Simulation summary

bare Ru(0001), reaction PhSH → SPh* + H* (by S-H scission; PhSH = benzenethiol), 1.01 nm² cell by rev-vdW-DF2//r2SCAN+rVV10 (remark: not checked against measurements) → reaction energy (from the separated reactants to the adsorbed products, with the surface annealed) -4.50 eV
clean (110) surface of tungsten, reaction [C2H5S]* + HfCl4 → Cl* + [C2H5S]HfCl3 at a full inhibitor layer of ethanethiol (bound by EtSH → C2H5S* + ½ H2; 6.1 per nm²), 1.48 nm² of surface per supercell by rev-vdW-DF2//r2SCAN+rVV10 (remark: not checked against measurements; the separated products may be too high) → reaction energy (from the separated reactants to the separated products) 1.53 eV
the reaction C2H5* → CH3* + CH2* on Mo(111) by RPBE//rev-vdW-DF2 (remark: not checked against measurements) → reaction energy (each species adsorbed separately) -0.06 eV
methylated amorphous SiO2 (a model of SiOCH), with 2.8 Si-CH3 and 1.4 OH per nm², reaction O-H* + SnCl4 → O-SnCl3* + HCl, 1.45 nm² cell by optB88-vdW//r2SCAN+rVV10 (remark: not checked against measurements; one patch of a glass that a learned potential made; the slab may have a lower form) → reaction energy (from the separated reactants to the adsorbed products) -0.19 eV, reaction energy (from the separated reactants to the separated products) 0.19 eV, desorption energy of the gaseous product 0.39 eV
surface reaction Ta(NH)Br2(a) → Ta(NH)Br(a) + Br(a) on the N termination of ε-TaN(10-11) by optB88-vdW//rev-vdW-DF2 (remark: this method puts whole depositions too far uphill) → reaction energy (each species adsorbed separately) -0.16 eV
decomposition of adsorbed CCHCCHCO to adsorbed CHCCHC and adsorbed CO on the Ir(111) surface by optB88-vdW//rev-vdW-DF2 (remark: not checked against measurements) → reaction energy (each species adsorbed separately) -0.64 eV
reaction Rh(acac)(cod)* → Rh(acac)* + cod* on Rh(111), acac: acetylacetonate, cod: 1,5-cyclooctadiene by optB88-vdW//rev-vdW-DF2 (remark: this method puts whole depositions too far uphill) → reaction energy (each species adsorbed separately) 0.83 eV
Cl loss from SiCl2OCH(CH3)2* to give SiClOCH(CH3)2* and Cl* on Si-terminated C49-TiSi2(021) (a axis shortest, b axis longest) by RPBE//rev-vdW-DF2 (remark: not checked against measurements) → reaction energy (each species adsorbed separately) -0.50 eV
the reaction SiCl3CH3* → SiCl2CH3* + Cl* on Co/Si-terminated CoSi(100) by rev-vdW-DF2 (remark: not checked against measurements; an adsorbed state has a lower form, perhaps behind a barrier) → reaction energy (each species adsorbed separately) -0.96 eV
clean (111) surface of platinum, reaction [C2H4O]H* + MoO2Cl2 → [C2H4O]MoO2Cl* + HCl at a full inhibitor layer of ethanol (bound by EtOH → C2H5O* + ½ H2; 4.2 per nm²), 1.67 nm² of surface per supercell by rev-vdW-DF2//r2SCAN+rVV10 (remark: not checked against measurements; the reference layer relaxed to a lower form; the separated products may be too high) → reaction energy (from the separated reactants to the separated products) -0.04 eV
CF4* dissociation to CF3* + F* at the (111) surface of copper by r2SCAN+rVV10//rev-vdW-DF2 (remark: not checked against measurements) → reaction energy (each species adsorbed separately) -0.05 eV